Simulation summary

At the PBEsol on HSE06 geometries level, the Hf_Al-Hf_Al associate in wurtzite AlN (charge 0, spin 1, about Cs symmetry, nucleus: Al with 4 N at 1.84 to 1.90 Å, 3.19 Å from the atom with the most spin, mean of 2 alike) (remark: the ground state is unsure; the isotropic part lacks core polarization) shows a ²⁷Al isotropic hyperfine coupling constant of 24.2 MHz and an axial part b of the aluminum-27 hyperfine interaction (A∥ = A_iso + 2b) of 1.25 MHz. At the HSE06 level, Mo on Al's site in alpha-Al2O3 [R-3c] (charge 0, spin 3/2, about C3 symmetry, nucleus: Al with 6 O at 1.82 to 1.99 Å, 3.27 Å from the atom with the most spin, mean of 3 alike) (remark: the isotropic part lacks core polarization) shows a ²⁷Al isotropic hyperfine coupling constant of 5.27 MHz and an axial part b of the aluminum-27 hyperfine interaction (A∥ = A_iso + 2b) of 0.67 MHz.